Simulation summary

SiC (P6_3mc, hexagonal), beryllium replacing silicon at the carbon-core 30° Shockley partial basal dislocation, 4H polytype, Burgers vector 1/3⟨1-100⟩, line along ⟨11-20⟩, glide plane (0001), core structure: glide set, with its core atoms paired along the line, one defect per 12.3 Å of line by r2SCAN meta-GGA (remark: this method missed its lab check in Si) -> binding energy to the dislocation (positive = attractive) for a mid-gap Fermi level, charge state -1 at the core and -2 in the bulk 0.45 eV, defect–dislocation binding energy for q = 0, positive for attraction 1.45 eV, defect–dislocation binding energy for q = -1, positive for attraction 0.94 eV, defect–dislocation binding energy for q = -2, positive for attraction 0.15 eV